First-principles data

Calculations on hexagonal lithium peroxide (11-20)/rhombohedral lithium tantalate (11-20) with r2SCAN+rVV10 yield an ideal work of separation of 1.77 J/m2, a shortest film–substrate distance of 1.74 Å and an interface dipole potential step ΔV of -1.58 eV.
Calculations on cubic LaPt2(100)/hexagonal pentatitanium trisilicide (10-10) with r2SCAN+rVV10 yield an ideal work of separation of 3.53 J/m2, a shortest film–substrate distance of 2.40 Å and a junction contact potential of 0.228 eV.
Calculations on tetragonal Ba2OTe(001)/monoclinic titanium trisulfide (001) with r2SCAN+rVV10 yield an ideal work of separation of 0.410 J/m2, a shortest film–substrate distance of 3.48 Å and an interface dipole potential step ΔV of -0.831 eV.
Calculations on Fm-3m Pt(111) on Pm-3m NdZn(110) with r2SCAN+rVV10 yield an ideal work of separation of 4.30 J/m2, a shortest film–substrate distance of 2.49 Å and a junction contact potential of 2.32 eV.